Computed values

[r²SCAN+rVV10 shifted to the HSE06 gap] Tl2ThSe3 [C2/m]: n(0) = 2.79, electronic dielectric constant = 7.77, n at 589 nm = 3.09, long-wavelength birefringence = 0.014, birefringence at 589 nm = 0.042, direct absorption onset at α = 1 μm⁻¹ = 2.62 eV
[r²SCAN shifted to the HSE06 gap] LaC6N9 [Cmcm]: n(0) = 1.79, electronic dielectric constant = 3.20, n at 589 nm = 1.83, long-wavelength birefringence = 0.579, birefringence at 589 nm = 0.630, Abbe coefficient = 29